Calculated properties

Formula & Case & Functional & Remark & Result \\
\hline
otherwise H-covered Si(001)-2×1 & reaction GeH3SiH3(g) → GeH3* + SiH3* (dissociative adsorption) at the two atoms of one dimer (bare Si and bare Si), 2.36 nm² cell & r²SCAN+rVV10 & not checked against measurements & E(pre-reaction complex) − E(surface) − E(gas-phase reactant) -0.54 eV; energy of reaction from isolated reactants to product -2.71 eV \\
clean Al(111) & reaction CoCp2 → Co(C5H5)* + C5H5* (dissociative adsorption), 1.10 nm² cell & r²SCAN+rVV10 & not checked against measurements & adsorption energy before reaction, E(adsorbed) − E(separated) -0.74 eV; energy of the product relative to the separated reactants -1.28 eV; reaction energy ΔE, separated reactants → product, at the most favorable site found -1.99 eV \\
hydroxylated monoclinic HfO2(-111), with 2.3 terminal OH, 2.3 bridging OH and 2.3 H2O per nm² & reaction O-H* + Ta(NMe2)5 → O-Ta(NMe2)4* + HNMe2 (first ligand exchange), 1.31 nm² cell & ωB97M-V//r²SCAN+rVV10 & not checked against measurements & adsorption energy before reaction, E(adsorbed) − E(separated) -1.02 eV; E(separated products) − E(separated reactants) -0.64 eV; energy change from the separated reactants to the separated products, at the energetically preferred site found -1.66 eV; ΔE$_{rxn}$ from the separated reactants to the adsorbed products, prior to desorption -1.47 eV; desorption energy of the gaseous product 0.83 eV \\
low-cristobalite SiO$_{2}$(101) carrying 4.9 single (Q³) SiOH groups per 100 Å² & reaction O-H* + Ge2H6 → O-GeH3* + GeH4 (first ligand exchange; GeH3 = germyl), 1.63 nm² cell & HSE06-D3(BJ)//r²SCAN+rVV10 with a CCSD(T) cluster correction & not checked against measurements & E(pre-reaction complex) − E(surface) − E(gas-phase reactant) -0.42 eV; net energy change from isolated reactants to isolated products -0.13 eV; energy of the adsorbed products relative to the separated reactants, prior to desorption -0.39 eV; desorption energy of the gas-phase product 0.27 eV \\
H-passivated Si(001)-(2×1) & reaction Si(SiH3)4(g) + H* → Si(SiH3)3* + SiH4(g) (exchange with a surface group; the two bonds swap partners) at a surface Ge atom next to Si, 2.36 nm² cell & ωB97M-V//r²SCAN+rVV10 & not checked against measurements & adsorption energy before reaction, E(adsorbed) − E(separated) -0.72 eV; E(separated products) − E(separated reactants) -0.87 eV \\
β-Si$_{3}$N$_{4}$(0001) (NH$_{2}$: 6.0 nm⁻², NH: 6.0 nm⁻²) & etch step (*N)2(*NH)Si(SH) + HCl(g) → (*N)2(*NH)SiCl + H2S(g) (HCl replacing SH), 1.50 nm² cell & r²SCAN+rVV10 & not checked against measurements; a proton is already shared or passed in the adsorbed state & E$_{ads}$ = E(surface + reactant) − E(surface) − E(reactant) -1.01 eV \\
(110)-oriented germanium in which every top surface atom carries one H atom & etch step (*Ge)(*GeH)GeF2 + HF(g) → (*GeH)GeF3 + *GeH (HF breaking the Ge-Ge back bond; once the site has reacted with 1 HF), 1.36 nm² cell & HSE06-D3(BJ)//r²SCAN+rVV10 with a ωB97M-V cluster correction & not checked against measurements & E$_{ads}$ = E(surface + reactant) − E(surface) − E(reactant) -0.34 eV; E(product) − E(separated reactants) -0.57 eV \\
hydroxylated β-Ga$_{2}$O$_{3}$(010) with a terminal-OH coverage of 5.8 per nm² and a bridging-OH coverage of 5.8 per nm² & reaction O-Ga(NMe2)2* + H2O → O-Ga(NMe2)(OH)* + HNMe2 (co-reactant's ligand exchange; following O-H* + Ga(NMe2)3 → O-Ga(NMe2)2* + HNMe2; the grafted Ga is bonded to one O and one OH of the surface), 1.37 nm² cell & r²SCAN+rVV10 & not checked against measurements & adsorption energy before reaction, E(adsorbed) − E(separated) -1.00 eV; energy change from the separated reactants to the separated products, at the energetically preferred site found -0.58 eV; ΔE$_{rxn}$ from the separated reactants to the adsorbed products, prior to desorption -0.90 eV \\
bare rutile TiO2(110) & reaction MeOH → OMe* + H* (dissociative adsorption), 1.15 nm² cell & r²SCAN+rVV10 & not checked against measurements; sensitive to the slab's thickness & adsorption energy before reaction, E(adsorbed) − E(separated) -1.38 eV; energy of the product relative to the separated reactants -1.55 eV \\
HfF$_{4}$ (amorphous) & ligand transfer F* + Al(C2H5)3 → C2H5* + AlF(C2H5)2, which hands C2H5 to a top Hf atom (originally bonded to 6 F), 1.39 nm² cell & rev-vdW-DF2//r²SCAN+rVV10 & not checked against measurements; one site of one small amorphous model & E$_{ads}$ of the reactant prior to reaction (more negative = stronger binding) -1.17 eV; energy of reaction between the separated reactants and the separated products 0.17 eV; ΔE$_{rxn}$ (separated reactants → adsorbed products, before desorption) -1.53 eV; product desorption energy 1.71 eV \\
H-covered AlN(000-1) & reaction GaH(g) + H* → GaH2* (insertion in a surface bond) at a surface N atom, H on three top atoms in four, 1.00 nm² cell & ωB97M-V//r²SCAN+rVV10 & not checked against measurements & adsorption energy before reaction, E(adsorbed) − E(separated) -1.41 eV; energy of the product relative to the separated reactants -1.56 eV \\
α-AlF$_{3}$(01-12) with an added AlF$_{3}$ monomer & ligand transfer F* + HI → I* + HF, which hands I to the added Al atom (originally bonded to 5 F), 1.92 nm² cell & ωB97M-V//r²SCAN+rVV10 & not checked against measurements & E$_{ads}$ of the reactant prior to reaction (more negative = stronger binding) -0.80 eV; energy of reaction between the separated reactants and the separated products 0.46 eV; ΔE$_{rxn}$ (separated reactants → adsorbed products, before desorption) -0.02 eV; product desorption energy 0.48 eV \\
hydroxylated α-Al2O3(0001), with 15.3 bridging OH per nm² & reaction O-AlMe(OiPr)* + N2O → O-Al(OMe)(OiPr)* + N2 (oxidant's insertion; following O-H* + AlMe2(OiPr) → O-AlMe(OiPr)* + CH4; the grafted Al is bonded to one O and one OH of the surface), 1.37 nm² cell & RPBE//r²SCAN+rVV10 & not checked against measurements & E(pre-reaction complex) − E(surface) − E(gas-phase reactant) 0.10 eV; net energy change from isolated reactants to isolated products -2.78 eV; energy of the adsorbed products relative to the separated reactants, prior to desorption -2.67 eV; desorption energy of the gas-phase product -0.11 eV \\
monoclinic ZrO$_{2}$(001) ALD starting surface with 7.5 bridging hydroxyls (OH) per nm² & reaction O-H* + AlCl3 → O-AlCl2* + HCl (first ligand exchange), 1.07 nm² cell & HSE06-D3(BJ)//r²SCAN+rVV10 & not checked against measurements & adsorption energy before reaction, E(adsorbed) − E(separated) -3.01 eV; E(separated products) − E(separated reactants) -2.10 eV; energy change from the separated reactants to the separated products, at the energetically preferred site found -2.57 eV; ΔE$_{rxn}$ from the separated reactants to the adsorbed products, prior to desorption -2.62 eV; desorption energy of the gaseous product 0.53 eV \\
H-terminated (110) face of diamond & reaction CH3(g) + H* → CH4(g) (abstraction by a radical) at a surface C atom, 1.07 nm² cell & rev-vdW-DF2//r²SCAN+rVV10 & not checked against measurements & adsorption energy before reaction, E(adsorbed) − E(separated) -0.15 eV; E(separated products) − E(separated reactants) -0.55 eV; ΔE$_{rxn}$ from the separated reactants to the adsorbed products, prior to desorption -0.70 eV; desorption energy of the gaseous product 0.15 eV \\
zb-ZnS(110), bare & etch step SF6(g) → F and SF5, at the surface (SF6 breaking its S-F bond), 1.22 nm² cell & rev-vdW-DF2//r²SCAN+rVV10 & not checked against measurements & E$_{ads}$ of the reactant prior to reaction (more negative = stronger binding) -0.22 eV; ΔE$_{rxn}$ (separated reactants → product, most favourable site found) 0.65 eV \\
H-covered 4H-SiC(11-20) & reaction SiH2Cl2(g) + H* → SiH2Cl* + HCl(g) (exchange with a surface group; the molecule's Si atom gives one of its own H atoms to the leaving group, and takes the surface's) at a surface Si atom, 1.07 nm² cell & r²SCAN+rVV10 & not checked against measurements & E(pre-reaction complex) − E(surface) − E(gas-phase reactant) -0.31 eV; net energy change from isolated reactants to isolated products 0.94 eV; energy of the adsorbed products relative to the separated reactants, prior to desorption 0.67 eV; desorption energy of the gas-phase product 0.27 eV \\
monolayer MoS$_{2}$ with one in 16 top-layer S atoms missing & etch step ClF3(g) → ClF2 (near the surface, with no covalent bond to it) + F (on 3 Mo), where the ClF2 is held as an anion (ClF3 breaking its Cl-F bond), 1.40 nm² cell & r²SCAN+rVV10 & not checked against measurements & E$_{ads}$ = E(surface + reactant) − E(surface) − E(reactant) -0.42 eV; E(product) − E(separated reactants) -4.15 eV \\
clean (100) surface of NiO & etch step NF3(g) → F (on 1 Ni) + NF2 (on 1 Ni) (NF3 breaking its N-F bond), 1.38 nm² cell & RPBE//r²SCAN+rVV10 & not checked against measurements; no Hubbard U & E$_{ads}$ of the reactant prior to reaction (more negative = stronger binding) 0.20 eV; E(product) − E(separated reactants) -0.97 eV \\
bare Co(0001) & reaction AlMe2(OiPr) → AlMe(OiPr)* + Me* (dissociative adsorption), 0.84 nm² cell & r²SCAN+rVV10 & not checked against measurements & adsorption energy before reaction, E(adsorbed) − E(separated) -1.87 eV; energy of the product relative to the separated reactants -2.23 eV; reaction energy ΔE, separated reactants → product, at the most favorable site found -2.31 eV \\
(110) facet of CuCl & ligand transfer Cl* + BBr3 → Br* + BClBr2, which hands Br to a top Cu atom (originally bonded to 3 Cl), 1.60 nm² cell & HSE06-D3(BJ)//r²SCAN+rVV10 & not checked against measurements; the whole slab distorted, so it may not be the real surface & E$_{ads}$ of the reactant prior to reaction (more negative = stronger binding) -0.72 eV; ΔE$_{rxn}$ (separated reactants → adsorbed products, before desorption) 0.01 eV; reaction energy from the separated reactants to the separated products, in the surface's lowest form found -0.38 eV \\
non-crystalline Si$_{2}$N$_{2}$O with functional groups at areal densities of 1.7 nm⁻² (NH$_{2}$), 3.4 nm⁻² (OH) and 3.4 nm⁻² (NH) & etch step (*N)(*O)2SiF + HCl(g) → (*O)2SiClF···*NH (HCl adding across the Si-N back bond), at the Si that starts bonded to F at 1.59, O at 1.62, O at 1.62 and N at 1.70 Å, 1.18 nm² cell & r²SCAN+rVV10 & not checked against measurements; a proton is already shared or passed in the adsorbed state; one patch of a glass that a learned potential made; one site of one small amorphous model; the surface is metastable, as it has a lower form & E$_{ads}$ = E(surface + reactant) − E(surface) − E(reactant) -0.72 eV \\
H-precovered InN(0001), reaction site excepted & reaction N2H4(g) + CH3* → N2H3* + CH4(g) (exchange with a surface group; the molecule's H atom bonds to the surface group's C atom, and the rest of the molecule stays on the surface) at a surface In atom, H on three top atoms in four, a neighbouring In bears H, 1.30 nm² cell & r²SCAN+rVV10 & not checked against measurements & adsorption energy before reaction, E(adsorbed) − E(separated) -1.68 eV; ΔE$_{rxn}$ from the separated reactants to the adsorbed products, prior to desorption -0.76 eV \\
adsorbate-free TiN(100) & reaction SiCl4 → SiCl3* + Cl* (dissociative adsorption), 1.16 nm² cell & rev-vdW-DF2//r²SCAN+rVV10 & not checked against measurements & adsorption energy before reaction, E(adsorbed) − E(separated) -1.91 eV; energy of the product relative to the separated reactants -2.17 eV; reaction energy ΔE, separated reactants → product, at the most favorable site found -2.38 eV \\
H-passivated Ge(001)-(2×1) & reaction GeH3SiH3(g) + H* → GeH3* + SiH4(g) (exchange with a surface group; the two bonds swap partners) at a surface Sn atom next to Ge, 2.56 nm² cell & ωB97M-V//r²SCAN+rVV10 with a CCSD(T) cluster correction & not checked against measurements & adsorption energy before reaction, E(adsorbed) − E(separated) -0.46 eV \\
wurtzite ZnO(0001) with a bridging hydroxyl coverage of 5.6 OH/nm² & reaction O-ZnMe* + H2O → O-Zn(OH)* + CH4 (co-reactant's ligand exchange; following O-H* + ZnMe2 → O-ZnMe* + CH4; the grafted Zn is bonded to one O and one OH of the surface), 1.08 nm² cell & rev-vdW-DF2//r²SCAN+rVV10 & not checked against measurements; the polar slab has an unscreened field & adsorption energy before reaction, E(adsorbed) − E(separated) -1.08 eV; E(separated products) − E(separated reactants) -0.74 eV; ΔE$_{rxn}$ from the separated reactants to the adsorbed products, prior to desorption -0.84 eV; desorption energy of the gaseous product 0.09 eV \\
hydroxylated bixbyite In2O3(111), with 3.4 bridging OH per nm² & reaction O-H* + SiH3(NiPr2) → O-SiH3* + HNiPr2 (first ligand exchange), 1.78 nm² cell & rev-vdW-DF2//r²SCAN+rVV10 & not checked against measurements & adsorption energy before reaction, E(adsorbed) − E(separated) -0.70 eV; E(separated products) − E(separated reactants) 0.00 eV; energy change from the separated reactants to the separated products, at the energetically preferred site found -0.82 eV; ΔE$_{rxn}$ from the separated reactants to the adsorbed products, prior to desorption -1.09 eV; desorption energy of the gaseous product 1.09 eV \\
(100) facet of LiF & ligand transfer F* + HBr → Br* + HF, which hands Br to a top Li atom (originally bonded to 5 F), 1.18 nm² cell & rev-vdW-DF2//r²SCAN+rVV10 & not checked against measurements & E$_{ads}$ of the reactant prior to reaction (more negative = stronger binding) -0.26 eV; energy of reaction between the separated reactants and the separated products 0.41 eV; ΔE$_{rxn}$ (separated reactants → adsorbed products, before desorption) 0.06 eV; product desorption energy 0.36 eV \\